Computed values

[HSE12s] WMoPt4, (110) film, about 8 Å thick: density of states within about 0.2 eV of the Fermi energy = 0.619 states/eV per atom
[r2SCAN+D3(BJ)] rhombohedral Al2Pd2Ti3 [R-3m], neutral Al vacancy defect, cell size N_atoms = 28 (remark: doubtful): density of states within about 0.4 eV of the Fermi energy = 0.716 states/eV per atom, spin polarization ratio near the Fermi energy = 15.68 %, total magnetic moment per cell = 6.868 Bohr magnetons, maximum site-projected spin moment = 0.816 Bohr magnetons